Within DFT (LDA), an ultrathin sheet of Sb$_{2}$Se$_{2}$Te is found to have a calculated band gap of 0.7 eV.

An ultrathin sheet of CuI (two layers, parallel, I over I) was studied in HSE03, where its calculated band gap equals 2.9 eV.

ordered LiBr$_{0.5}$Cl$_{0.5}$ (space group R$\bar{3}$m) (1 + 1 superlattice) was studied in HSEsol, where its calculated band gap equals 6.1 eV.

Within vdW-DF-cx, PdBrCl (space group R3m) (1 + 1 superlattice) is found to have a calculated band gap of 0.0 eV.